DFT results

According to DFT (r2SCAN), a Zn atom (bonded to 4 O; to 5 O without the defect; 2.18 Å from the defect) at an O vacancy (charge +2; the missing O was bonded to 1 In, 1 Ga and 2 Zn; nearest metals Zn at 2.1 Å, Zn at 2.2 Å, Ga at 2.2 Å, In at 2.3 Å and Ga at 2.9 Å) in amorphous InGaZnO₄ quenched at 3 K/ps (remark: not checked against measurements; a learned potential made the glass; without the cell's charged background, about 0.2 eV higher per unit of positive charge; with the core hole its sign may differ) has an initial-state Zn 1s binding-energy shift (relative to its element's mean in the defect-free film) of 0.68 eV and an initial-state Zn 1s binding-energy shift (relative to the same atom without the defect) of 0.51 eV.